Computed values

Ru₂AgGe (#38)
functional: r²SCAN
D_calc: 10.85 g cm⁻³
E_compound − E_competing phases: 88 meV per atom
E_coh per atom: 4.88 eV per atom
density of states at the Fermi level: 0.40 per eV per atom

Fe6Pd2N (Fm-3m)
functional: r²SCAN
D_calc: 8.61 g cm⁻³
E_coh per atom: 4.59 eV per atom
density of states at the Fermi level: 0.724 per eV per atom